Formula & System & Method & Remark & Result \\
\hline
Br2 adsorbed on bare Ge(100), with buckled dimers (p(2×2)) & coverage 0.78 per nm², intact & r²SCAN+rVV10 & the gap nearly closes, so it's sensitive to the cell and method; at best metastable, as a reacted form is lower in r2SCAN+rVV10 & adsorption-induced deformation energy of the surface 0.16 eV; molecular deformation energy on adsorption 0.59 eV; interaction energy of the deformed adsorbate and surface -1.75 eV; nonlocal correlation contribution to the adsorption energy (dispersion) -0.11 eV; change in zero-point energy upon adsorption 0.01 eV; largest harmonic wavenumber of the adsorbed species 226 cm^-1 \\
octafluorocyclobutane adsorbed on a free monolayer of WSe2 & coverage 0.66 per nm², intact & r²SCAN+rVV10 & - & adsorption-induced deformation energy of the surface 0.00 eV; molecular deformation energy on adsorption 0.01 eV; interaction energy of the deformed adsorbate and surface -0.35 eV; nonlocal correlation contribution to the adsorption energy (dispersion) -0.29 eV \\
MeCpH adsorbed on hydroxylated α-Al2O3(0001), with 15.3 bridging OH per nm² & coverage 0.73 per nm², intact & r²SCAN+rVV10 & - & adsorption-induced deformation energy of the surface 0.03 eV; molecular deformation energy on adsorption 0.01 eV; interaction energy of the deformed adsorbate and surface -0.70 eV; nonlocal correlation contribution to the adsorption energy (dispersion) -0.35 eV \\
EtSH adsorbed on chlorinated monoclinic HfO2(-111), with 2.3 terminal Cl and 6.9 bridging Cl per nm² & coverage 0.76 per nm², intact & r²SCAN+rVV10 & - & adsorption-induced deformation energy of the surface 0.02 eV; molecular deformation energy on adsorption 0.02 eV; interaction energy of the deformed adsorbate and surface -0.46 eV; nonlocal correlation contribution to the adsorption energy (dispersion) -0.26 eV \\
H2Se adsorbed on bare CoSi2(111), ending in a Si-Co-Si trilayer & coverage 0.91 per nm², intact & r²SCAN+rVV10 & at best metastable, as a reacted form is lower in r2SCAN+rVV10 & adsorption-induced deformation energy of the surface 0.30 eV; molecular deformation energy on adsorption 0.02 eV; interaction energy of the deformed adsorbate and surface -1.22 eV; nonlocal correlation contribution to the adsorption energy (dispersion) -0.23 eV; change in zero-point energy upon adsorption 0.08 eV; largest harmonic wavenumber of the adsorbed species 2215 cm^-1 \\
isobutene adsorbed on bare Cu(111) & adsorbed without dissociation, 1.14/nm² & r²SCAN+rVV10 & - & adsorption-induced deformation energy of the surface 0.09 eV; molecular deformation energy on adsorption 0.10 eV; interaction energy of the deformed adsorbate and surface -0.89 eV; nonlocal correlation contribution to the adsorption energy (dispersion) -0.40 eV \\
Zr(NEtMe)4 adsorbed on bare Mo(110) & adsorbed without dissociation, 0.65/nm² & r²SCAN+rVV10 & - & adsorption-induced deformation energy of the surface 0.39 eV; molecular deformation energy on adsorption 1.63 eV; interaction energy of the deformed adsorbate and surface -5.88 eV; nonlocal correlation contribution to the adsorption energy (dispersion) -1.58 eV \\
CF2 on clean Al(111) & adsorbed without dissociation, 0.91/nm² & r²SCAN+rVV10 & at best metastable, as a reacted form is lower in r2SCAN+rVV10 & adsorption-induced deformation energy of the surface 0.16 eV; molecular deformation energy on adsorption 0.24 eV; interaction energy of the deformed adsorbate and surface -2.08 eV; nonlocal correlation contribution to the adsorption energy (dispersion) -0.14 eV; change in zero-point energy upon adsorption 0.04 eV; largest harmonic wavenumber of the adsorbed species 981 cm^-1 \\
tricarbonyl(1,3-cyclohexadiene)ruthenium adsorbed on Si(100)-(2×1), with one Cl on each dimer atom & coverage 0.85 per nm², intact & r²SCAN+rVV10 & - & adsorption-induced deformation energy of the surface 0.00 eV; molecular deformation energy on adsorption 0.00 eV; interaction energy of the deformed adsorbate and surface -0.45 eV; nonlocal correlation contribution to the adsorption energy (dispersion) -0.33 eV \\
BuPO3H2 adsorbed on bare RuO2(110) & coverage 0.85 per nm², intact & r²SCAN+rVV10 & the slab's magnetism is unchecked; the slab's magnetism is probably much exaggerated; at best metastable, as a reacted form is lower in r2SCAN+rVV10 & adsorption-induced deformation energy of the surface 0.22 eV; molecular deformation energy on adsorption 0.60 eV; interaction energy of the deformed adsorbate and surface -3.58 eV; nonlocal correlation contribution to the adsorption energy (dispersion) -0.73 eV \\
1,2,4-triazole adsorbed on amorphous Si3N4 with 4.3 NH2 and 4.3 NH per nm² & adsorbed without dissociation, 0.86/nm² & r²SCAN+rVV10 & one small patch, and a learned potential made the glass; the surface is metastable, as it has a lower form & adsorption-induced deformation energy of the surface 0.16 eV; molecular deformation energy on adsorption 0.04 eV; interaction energy of the deformed adsorbate and surface -1.29 eV; nonlocal correlation contribution to the adsorption energy (dispersion) -0.29 eV \\
Mo(NtBu)2(NMe2)2 adsorbed on bare Cu2O(111) & coverage 0.81 per nm², intact & r²SCAN+rVV10 & - & adsorption-induced deformation energy of the surface 1.14 eV; molecular deformation energy on adsorption 2.24 eV; interaction energy of the deformed adsorbate and surface -6.92 eV; nonlocal correlation contribution to the adsorption energy (dispersion) -1.22 eV \\